DFT results

Formula & Space group & Method & Absorption threshold for vertical transitions at α = 1 μm⁻¹ [eV] & Calculated blueshift of the absorption onset from the bandgap [eV] & Absorption threshold for vertical transitions at α = 10 μm⁻¹ [eV] & α$_{dir}$(589 nm) [per μm] & Ideal solar cell efficiency η (thickness L = 0.5 μm, direct absorption) [%] \\
\hline
RbHg$_2$F$_5$ & Cmcm, no. 63 & r2SCAN shifted to the HSE06 gap & 3.68 & 0.61 & 4.81 & 0.00 & 0.8 \\
C$_5$H$_9$NO & P2$_1$/c, no. 14 & r2SCAN+rVV10 shifted to the HSE06 gap & 6.17 & 0.14 & 6.34 & 0.00 & 0.0 \\
Cs$_6$SrBr$_8$ & R-3, no. 148 & r2SCAN+rVV10 shifted to the HSE06 gap & 5.45 & 0.07 & 6.17 & 0.00 & 0.0 \\
C$_2$H$_6$N$_4$S & P-1, no. 2 & r2SCAN+rVV10 shifted to the HSE06 gap & 5.70 & 0.09 & 6.00 & 0.00 & 0.0 \\
MnCdLi2F6 & R3 & r2SCAN+U shifted to the HSE06 gap & 5.35 & 1.19 & 7.56 & 0.00 & 0.0 \\
Rb$_2$ThSi$_3$O$_9$ & P6$_3$/m, no. 176 & r2SCAN shifted to the HSE06 gap & 7.45 & 1.19 & 7.84 & 0.00 & 0.0 \\
C14H12Cl2N2O & P-1 & r2SCAN+rVV10 shifted to the HSE06 gap & 3.20 & 0.06 & 3.26 & 0.00 & 2.8 \\
NaUO$_2$Br$_2$ & Amm2, no. 38 & r2SCAN+U shifted to the HSE06 gap & 4.60 & 0.92 & 5.08 & 0.00 & 0.0 \\
Pb$_2$(BO$_3$)Br & P321, no. 150 & r2SCAN shifted to the HSE06 gap & 4.40 & 0.12 & 4.67 & 0.00 & 0.0 \\
Cm$_4$Zr$_3$TiO$_{14}$ & R-3m, no. 166 & r2SCAN shifted to the HSE06 gap & 4.50 & 0.43 & 5.19 & 0.00 & 0.0 \\
SrFeF$_5$ & Immm, no. 71 & r2SCAN+U shifted to the HSE06 gap & 5.83 & 0.83 & 6.27 & 0.00 & 0.0 \\
Cs2Ge4O9 & P63/m & r2SCAN shifted to the HSE06 gap & 5.32 & 0.66 & 5.97 & 0.00 & 0.0 \\